crystal & space group & case & functional & remark & result \\
\hline
reaction Ru(EtCp)2* → Ru(cyclo[C(CH2CH2)CHCHCHCH])(EtCp)* + H* on Al/Ru-terminated RuAl(110) & - & - & harmonic transition-state theory on RPBE//rev-vdW-DF2 & - & reactive sticking coefficient at 300 °C (log10) -17.6 \\
amorphous oxide of Ga and Zn in the atomic ratio 1:2 & - & O atom (bonded to 3 Ga; 2.68 Å from the defect) at an O vacancy holding two H (charge 0; as two H on metals; the missing O was bonded to 1 Ga and 3 Zn; nearest metals Zn at 2.0 Å, Ga at 2.2 Å, Zn at 2.3 Å, Zn at 2.3 Å and Ga at 3.3 Å) & HSE06 on r2SCAN geometries & such values missed their lab check; a learned potential made the glass & C_Q (e²qQ/h) of ¹⁷O 5.95 MHz \\
clean (0001) surface of ruthenium & - & C atom (bonded to N and 3 C; one of 2 alike) of intact adsorbed SiH2(NHtBu)2, 0.63 nm⁻² coverage & r2SCAN ΔSCF on r2SCAN+rVV10 geometries & its lab check passed, but had no case like this; at best metastable, as a reacted form is lower & C 1s binding energy (referenced to the Fermi level, calibrated to one measured line) 285.83 eV \\
V_O+2H defect near the interface of Al2O3 on In0.5Ga0.5As(001) with an As-terminated surface & - & interface 1 (upper In0.5Ga0.5As(001), As-terminated, against Al2O3) + 1.0 Å into a-Al2O3 & r²SCAN & one site in one model; includes a wider rearrangement of the stack; not checked against measurements & energy of reaction for passivation, with the atomic chemical potential fixed by H2 molecules and E_F at the centre of the In0.5Ga0.5As band gap (negative if energy is released) 0.12 eV \\
beta-N4Si3 & P6_3/m, #176 & magnesium-carbon pair (Mg_Si–C_N), most stable configuration of each charge state & DD-r2SCAN & the pair may not be bound; its two charges lie on unlike sites or axes; not checked against measurements & double acceptor level (−/2−) above E_v 3.04 eV; pressure derivative of the (-1/-2) level position above the valence-band maximum 24 meV/GPa; pressure dependence of the (-1/-2) level depth below E_C, d(E_C − E_T)/dP -9 meV/GPa \\
CdTe (F-43m) with I on 1.56% of the Te sites (2.3×10²⁰ cm⁻³) & - & periodic array of neutral dopants, at the undoped r2SCAN+rVV10 lattice, no spin-orbit coupling & TASK on r2SCAN geometries & not checked against measurements & rigid-band E_F − E_CBM of the pure host at equal electron concentration 0.662 eV; DOS(E_F) of the pristine host under equivalent rigid-band electron doping 7.6e+20 per eV per cm³ \\
beta-Ga2O3 & C2/m, #12 & interstitial nickel atom (Ni_i), defects with charge +2 and 2 unpaired electrons, no phonon scattering by free carriers, mean over crystal directions & PBEsol (partly with r2SCAN force constants) + T-matrix and Boltzmann transport & the same calculation in r2SCAN missed its lab check on dopants that give free carriers; the defect's scattering is probably a little low; leaves out scattering by the defect's spin or reorientation & critical defect concentration for a 10% drop in κ_L at room temperature 2.8e+19 per cm³; critical defect concentration for a 50% drop in κ_L at room temperature 5e+20 per cm³ \\
decomposition of ScBr3* to ScBr2* + Br* over Al/Sc-terminated Al3Sc(111) in the presence of coadsorbed CH3CH(CH2)CH3 (3.4 nm⁻²) & - & surface cell area 1.16 nm² & harmonic transition-state theory on rev-vdW-DF2 & this method missed its lab check on clean surfaces' barriers; the barrier may be too high, as the path starts above the reactants' lowest state; the saddle has no imaginary mode on a rigid slab; the layer rearranges into a higher form than its reference, and a lower one may exist; any barrier to entering the layer is left out; may be too fast, as any rise to the separated fragments isn't counted & common logarithm of the reaction probability per surface collision from the gas phase at 300 °C, layer blocking not included -0.1 \\
isolated Cr adatom at the A-type step (square microfacet) of Ag(111) & - & - & transition-state theory on PBEsol with r2SCAN+rVV10's prefactor & the same calculation in r2SCAN+rVV10 missed its lab check on barriers & hopping rate per path for step descent at 25 °C 2100 s⁻¹; hopping rate per path for step descent at 100 °C 130000 s⁻¹; hopping rate per path for step descent at 250 °C 1.5e+07 s⁻¹; hopping rate per path for step descent at 400 °C 2.1e+08 s⁻¹ \\
Y2O3 with an amorphous structure & - & one He atom, at one cell's bottleneck, in a ring of 4 Y and 4 O atoms, centred 2.01 Å from the nearest atom of the undisturbed glass, closest contact He to O 2.20 Å & r2SCAN+rVV10 & a learned potential made the glass & length of the activated jump 6.3 Å; largest shift in position of a glass atom from before to after the hop 0.2 Å; hopping barrier for that one jump from its shallower minimum, using coarser settings 0.44 eV; single-hop migration barrier from the deeper site (coarser settings) 0.45 eV \\
bixbyite In2O3 & Ia-3 & N on O's site next to Zn on In's site, charge +2, C1 symmetry, local vibrational mode: the only one, mainly a stretch of O-N & RPBE at r2SCAN's lattice & its lab check passed, but had no case like this & mode frequency (harmonic) 1343 1/cm \\
interstitial Zr inside the layer in free-standing monolayer ZrNCl (β) & - & - & HSE & the same atoms are lower as another defect; not checked against measurements & binding energy of the free neutral atom to the sheet (positive if bound) 1.88 eV \\